First-principles data

Li₂P₂S₆ (C2/m, #12) / r2SCAN shifted to the HSE06 gap / E_onset (direct absorption, α = 1/μm) 3.29 eV / theoretical blueshift of the absorption onset from the bandgap 0.42 eV / E_onset (direct absorption, α = 10/μm) 3.45 eV / optical absorption coefficient for vertical transitions at a wavelength of 589 nm 0.00 per μm / theoretical maximum power conversion efficiency of a 0.5 μm thick solar cell from direct absorption 2.0 %
Fr2TiF5 (Pmmm) / r2SCAN+U shifted to the HSE06 gap / E_onset (direct absorption, α = 1/μm) 5.15 eV / theoretical blueshift of the absorption onset from the bandgap 2.00 eV / E_onset (direct absorption, α = 10/μm) 7.78 eV / optical absorption coefficient for vertical transitions at a wavelength of 589 nm 0.00 per μm / theoretical maximum power conversion efficiency of a 0.5 μm thick solar cell from direct absorption 0.0 %
BaSrMgF₆ (barium strontium magnesium fluoride) (P3̄1c, #163) / r2SCAN shifted to the HSE06 gap / E_onset (direct absorption, α = 1/μm) 8.81 eV / theoretical blueshift of the absorption onset from the bandgap 0.29 eV / E_onset (direct absorption, α = 10/μm) 9.40 eV / optical absorption coefficient for vertical transitions at a wavelength of 589 nm 0.00 per μm / theoretical maximum power conversion efficiency of a 0.5 μm thick solar cell from direct absorption 0.0 %
Bi₂ScRhO₆ (bismuth scandium rhodium oxide) (P2₁/c, #14) / r2SCAN shifted to the HSE06 gap / E_onset (direct absorption, α = 1/μm) 3.26 eV / theoretical blueshift of the absorption onset from the bandgap 0.47 eV / E_onset (direct absorption, α = 10/μm) 3.39 eV / optical absorption coefficient for vertical transitions at a wavelength of 589 nm 0.00 per μm / theoretical maximum power conversion efficiency of a 0.5 μm thick solar cell from direct absorption 2.1 %
Sr4Zr3TiO12 (P-1) / r2SCAN shifted to the HSE06 gap / E_onset (direct absorption, α = 1/μm) 4.54 eV / theoretical blueshift of the absorption onset from the bandgap 0.30 eV / E_onset (direct absorption, α = 10/μm) 4.97 eV / optical absorption coefficient for vertical transitions at a wavelength of 589 nm 0.00 per μm / theoretical maximum power conversion efficiency of a 0.5 μm thick solar cell from direct absorption 0.0 %
AlRuF₆ (aluminum ruthenium fluoride) (R3̄, #148) / r2SCAN shifted to the HSE06 gap / E_onset (direct absorption, α = 1/μm) 2.87 eV / theoretical blueshift of the absorption onset from the bandgap 0.04 eV / E_onset (direct absorption, α = 10/μm) 6.79 eV / optical absorption coefficient for vertical transitions at a wavelength of 589 nm 0.00 per μm / theoretical maximum power conversion efficiency of a 0.5 μm thick solar cell from direct absorption 1.5 %
Mg₆ZnMnO₈ (magnesium zinc manganese oxide) (P4/mmm, #123) / r2SCAN+U shifted to the HSE06 gap / E_onset (direct absorption, α = 1/μm) 4.46 eV / theoretical blueshift of the absorption onset from the bandgap 1.12 eV / E_onset (direct absorption, α = 10/μm) 5.96 eV / optical absorption coefficient for vertical transitions at a wavelength of 589 nm 0.00 per μm / theoretical maximum power conversion efficiency of a 0.5 μm thick solar cell from direct absorption 0.1 %
C₂H₅N₄O₃PZn (C2/c, #15) / r2SCAN+rVV10 shifted to the HSE06 gap / E_onset (direct absorption, α = 1/μm) 5.89 eV / theoretical blueshift of the absorption onset from the bandgap 0.13 eV / E_onset (direct absorption, α = 10/μm) 6.17 eV / optical absorption coefficient for vertical transitions at a wavelength of 589 nm 0.00 per μm / theoretical maximum power conversion efficiency of a 0.5 μm thick solar cell from direct absorption 0.0 %
Na2CoU2(C2O4)6·4H2O (P-1) / r2SCAN+U shifted to the HSE06 gap / E_onset (direct absorption, α = 1/μm) 3.35 eV / theoretical blueshift of the absorption onset from the bandgap 0.10 eV / E_onset (direct absorption, α = 10/μm) 5.47 eV / optical absorption coefficient for vertical transitions at a wavelength of 589 nm 0.00 per μm / theoretical maximum power conversion efficiency of a 0.5 μm thick solar cell from direct absorption 1.0 %
YInVCl₆ (yttrium indium vanadium chloride) (P3̄1c, #163) / r2SCAN+U+rVV10 shifted to the HSE06 gap / E_onset (direct absorption, α = 1/μm) 3.94 eV / theoretical blueshift of the absorption onset from the bandgap 0.08 eV / E_onset (direct absorption, α = 10/μm) 4.91 eV / optical absorption coefficient for vertical transitions at a wavelength of 589 nm 0.00 per μm / theoretical maximum power conversion efficiency of a 0.5 μm thick solar cell from direct absorption 0.1 %
Cs2FeF5 (P4/mmm) / r2SCAN+U shifted to the HSE06 gap / E_onset (direct absorption, α = 1/μm) 5.79 eV / theoretical blueshift of the absorption onset from the bandgap 0.89 eV / E_onset (direct absorption, α = 10/μm) 6.28 eV / optical absorption coefficient for vertical transitions at a wavelength of 589 nm 0.00 per μm / theoretical maximum power conversion efficiency of a 0.5 μm thick solar cell from direct absorption 0.0 %
KFeCl₃ (potassium iron chloride) (Pnma, #62) / r2SCAN+U shifted to the HSE06 gap / E_onset (direct absorption, α = 1/μm) 3.98 eV / theoretical blueshift of the absorption onset from the bandgap 0.07 eV / E_onset (direct absorption, α = 10/μm) 4.27 eV / optical absorption coefficient for vertical transitions at a wavelength of 589 nm 0.00 per μm / theoretical maximum power conversion efficiency of a 0.5 μm thick solar cell from direct absorption 0.0 %
KSnVO₅ (potassium tin vanadium oxide) (C2/c, #15) / r2SCAN shifted to the HSE06 gap / E_onset (direct absorption, α = 1/μm) 4.39 eV / theoretical blueshift of the absorption onset from the bandgap 0.59 eV / E_onset (direct absorption, α = 10/μm) 4.80 eV / optical absorption coefficient for vertical transitions at a wavelength of 589 nm 0.00 per μm / theoretical maximum power conversion efficiency of a 0.5 μm thick solar cell from direct absorption 0.0 %
TlC₃ON₃ (C2/c, #15) / r2SCAN shifted to the HSE06 gap / E_onset (direct absorption, α = 1/μm) 2.88 eV / theoretical blueshift of the absorption onset from the bandgap 0.02 eV / E_onset (direct absorption, α = 10/μm) 4.09 eV / optical absorption coefficient for vertical transitions at a wavelength of 589 nm 0.00 per μm / theoretical maximum power conversion efficiency of a 0.5 μm thick solar cell from direct absorption 5.4 %
CaMgO₂ (calcium magnesium oxide) (Pnma, #62) / r2SCAN shifted to the HSE06 gap / E_onset (direct absorption, α = 1/μm) 5.60 eV / theoretical blueshift of the absorption onset from the bandgap 0.63 eV / E_onset (direct absorption, α = 10/μm) 6.31 eV / optical absorption coefficient for vertical transitions at a wavelength of 589 nm 0.00 per μm / theoretical maximum power conversion efficiency of a 0.5 μm thick solar cell from direct absorption 0.0 %
GaNb₃P₆O₂₄ (R3, #146) / r2SCAN shifted to the HSE06 gap / E_onset (direct absorption, α = 1/μm) 4.63 eV / theoretical blueshift of the absorption onset from the bandgap 0.04 eV / E_onset (direct absorption, α = 10/μm) 4.73 eV / optical absorption coefficient for vertical transitions at a wavelength of 589 nm 0.00 per μm / theoretical maximum power conversion efficiency of a 0.5 μm thick solar cell from direct absorption 0.0 %
Bi₂MgF₁₂ (bismuth magnesium fluoride) (P1̄, #2) / r2SCAN+rVV10 shifted to the HSE06 gap / E_onset (direct absorption, α = 1/μm) 4.63 eV / theoretical blueshift of the absorption onset from the bandgap 0.04 eV / E_onset (direct absorption, α = 10/μm) 5.01 eV / optical absorption coefficient for vertical transitions at a wavelength of 589 nm 0.00 per μm / theoretical maximum power conversion efficiency of a 0.5 μm thick solar cell from direct absorption 0.0 %
TlAg₂MoCl₆ (thallium silver molybdenum chloride) (R3̄, #148) / r2SCAN+U+rVV10 shifted to the HSE06 gap / E_onset (direct absorption, α = 1/μm) 3.63 eV / theoretical blueshift of the absorption onset from the bandgap 0.14 eV / E_onset (direct absorption, α = 10/μm) 4.50 eV / optical absorption coefficient for vertical transitions at a wavelength of 589 nm 0.00 per μm / theoretical maximum power conversion efficiency of a 0.5 μm thick solar cell from direct absorption 0.8 %
FrCuF3 (P4/mbm) / r2SCAN shifted to the HSE06 gap / E_onset (direct absorption, α = 1/μm) 5.13 eV / theoretical blueshift of the absorption onset from the bandgap 0.20 eV / E_onset (direct absorption, α = 10/μm) 5.21 eV / optical absorption coefficient for vertical transitions at a wavelength of 589 nm 0.00 per μm / theoretical maximum power conversion efficiency of a 0.5 μm thick solar cell from direct absorption 0.0 %
C₄H₃N₃O₄Zn (Pca2₁, #29) / r2SCAN+rVV10 shifted to the HSE06 gap / E_onset (direct absorption, α = 1/μm) 3.35 eV / theoretical blueshift of the absorption onset from the bandgap 0.00 eV / E_onset (direct absorption, α = 10/μm) 3.39 eV / optical absorption coefficient for vertical transitions at a wavelength of 589 nm 0.00 per μm / theoretical maximum power conversion efficiency of a 0.5 μm thick solar cell from direct absorption 2.0 %
ZnFe3(P2O7)2 (P21/c) / r2SCAN+U shifted to the HSE06 gap / E_onset (direct absorption, α = 1/μm) 4.68 eV / theoretical blueshift of the absorption onset from the bandgap 1.46 eV / E_onset (direct absorption, α = 10/μm) 6.31 eV / optical absorption coefficient for vertical transitions at a wavelength of 589 nm 0.00 per μm / theoretical maximum power conversion efficiency of a 0.5 μm thick solar cell from direct absorption 0.0 %
LiFeInF₆ (lithium iron indium fluoride) (P4₂nm, #102) / r2SCAN+U shifted to the HSE06 gap / E_onset (direct absorption, α = 1/μm) 5.62 eV / theoretical blueshift of the absorption onset from the bandgap 2.81 eV / E_onset (direct absorption, α = 10/μm) 7.34 eV / optical absorption coefficient for vertical transitions at a wavelength of 589 nm 0.00 per μm / theoretical maximum power conversion efficiency of a 0.5 μm thick solar cell from direct absorption 0.6 %
Ge₂SiO₆ (Ibam, #72) / r2SCAN shifted to the HSE06 gap / E_onset (direct absorption, α = 1/μm) 6.82 eV / theoretical blueshift of the absorption onset from the bandgap 0.92 eV / E_onset (direct absorption, α = 10/μm) 7.20 eV / optical absorption coefficient for vertical transitions at a wavelength of 589 nm 0.00 per μm / theoretical maximum power conversion efficiency of a 0.5 μm thick solar cell from direct absorption 0.0 %
Rb2Zr(IO3)6 (R-3) / r2SCAN shifted to the HSE06 gap / E_onset (direct absorption, α = 1/μm) 4.98 eV / theoretical blueshift of the absorption onset from the bandgap 0.26 eV / E_onset (direct absorption, α = 10/μm) 5.00 eV / optical absorption coefficient for vertical transitions at a wavelength of 589 nm 0.00 per μm / theoretical maximum power conversion efficiency of a 0.5 μm thick solar cell from direct absorption 0.0 %